Simulation summary

RPBE run on near-interface Si dangling bond with two O and one Si back-bonds at SiO2 on Si(111), 1.4 Å into the amorphous SiO2 from interface 1, total charge 0, reaction: Si-H + H′2 → Si-H′ + HH′ (remark: one path at one site in one model; the same calculation in HSE06 missed its lab check) finished: IS energy vs. isolated neutral passivated site + H2(g) = 0.39 eV, transition-state energy E_TS referenced to the isolated neutral passivated dangling bond and H2(g) = 2.32 eV, energy of the final state with respect to the neutral passivated site alone and a free H2 molecule = 0.40 eV
HISS run on O dangling bond (backed by one Al and one H) near the interface of amorphous Al2O3 on monolayer WSe2, 0.9 Å into the amorphous Al2O3 from interface 2, total charge 0, reaction: O-H + H′2 → O-H′ + HH′ (remark: one path at one site in one model; an end point may not be fully relaxed; not checked against measurements) finished: IS energy vs. isolated neutral passivated site + H2(g) = 0.48 eV, energy of the final state with respect to the neutral passivated site alone and a free H2 molecule = 0.48 eV
r2SCAN+rVV10 run on threefold-coordinated N with a dangling bond (bonded to two Ga and one Al) near SiO2/Al0.25Ga0.75N interfaces on polar Al0.25Ga0.75N faces, 0.8 Å into the Al0.25Ga0.75N from interface 2, the N face, (000-1), of Al0.25Ga0.75N against SiO2, total charge 0, reaction: N-H + H′2 → N-H′ + HH′ (remark: one path at one site in one model; not checked against measurements) finished: IS energy vs. isolated neutral passivated site + H2(g) = -0.12 eV, transition-state energy E_TS referenced to the isolated neutral passivated dangling bond and H2(g) = 2.03 eV, energy of the final state with respect to the neutral passivated site alone and a free H2 molecule = -0.12 eV